DFT results

- amorphous SiO2 of low density, one N2 molecule, at one cell's bottleneck, centred 2.89 Å from the nearest atom of the undisturbed glass, closest contact N to O 2.94 Å: rev-vdW-DF2 on r²SCAN+rVV10 geometries (remark: not checked against measurements; the glass is a bond-switching model; the top is approximate, as no saddle converged) energy barrier for permeation from the gas phase to the highest saddle point on the most favourable path through the glass -0.09 eV, diffusion barrier (highest point on the lowest-barrier path through the glass, relative to the lowest-energy site) 0.15 eV